Computed values

Calculations on Mg3InGaO6 [#160] with DFT (r2SCAN) yield a magnetic moment per atom of 0.0 μB/atom. Calculations on CoSc9Ga2Ta3Nb9O48 [#3] with DFT (r2SCAN) yield a magnetic moment per atom of 0.0 μB/atom. With DFT (r2SCAN), we obtain for Hf2Ta4Os2Rh5Sb5Te2 (001) [#5] a surface energy σ of 1.4 J m⁻². With DFT (r2SCAN), we obtain for V6TcRh [#139] a bulk elastic modulus of 233 GPa. Calculations on BeAl2O4 [#74] with DFT (r2SCAN) yield a D_calc of 3.69 g/cc, a formation energy with respect to competing phases of 85 meV/atom and a cohesion energy of 6.34 eV/atom. Experiment gives BeAl2O4 (chrysoberyl, Pnma) a density of 3.71 g/cm³. With DFT (r2SCAN), we obtain for Li4WO5 [#79] a volume of 9 Å³ per atom. Calculations on Zn2(NH2)F3 [Cmcm] with hybrid DFT (HSE06) yield a formation energy from the elements of -1.5 eV/atom. Calculations on BaPdO2 [#63] with DFT (r2SCAN) yield a formation energy from the elements of -1.8 eV/atom. With DFT (r2SCAN), we obtain for Y2ZrO5 [#62] a shear modulus of 104 GPa and a Young's modulus (Y) of 263 GPa. With DFT (r2SCAN), we obtain for TiCoP [#62] a theoretical band gap of 0.0 eV. Calculations on Ra2SnO4 [#139] with DFT (r2SCAN) yield a volume of 17 Å³ per atom. With DFT (r2SCAN), we obtain for the neutral Ni vacancy in Ni3Si [#221] (Ni-rich regime) an E_f of 1.6 eV. Calculations on ordered SnSe0.5S0.5 [#11] with r2SCAN+rVV10 yield a shear modulus of 20 GPa and a Young's modulus (Y) of 51 GPa. Calculations on the (010) surface of epsilon-Ag3Sn [Pmmn] with RPBE yield a surface energy σ of 0.5 J m⁻². With DFT (r2SCAN), we obtain for Pd4Pt4BiS [#139] a magnetic moment per atom of 0.0 μB/atom. Calculations on Mn7VSi16O40 [#1] with r2SCAN+U (remark: the magnetic order is undecided) yield a magnetic moment per atom of 0.0 μB/atom.